[HSE06 on r2SCAN geometries] amorphous phase of InGaZnO4 (270 K/ps quench), O atom (bonded to 1 In, 1 Ga and 2 Zn; to 1 In, 1 Ga and 1 Zn without the defect; 3.40 Å from the defect) at interstitial H (charge +1; as a hydroxyl; nearest metals In at 2.7 Å, Zn at 2.8 Å, In at 2.8 Å, In at 3.1 Å and In at 3.1 Å) (remark: such values missed their lab check; a learned potential made the glass; includes a lasting rearrangement of the glass): ¹⁷O C_Q = 3.54 MHz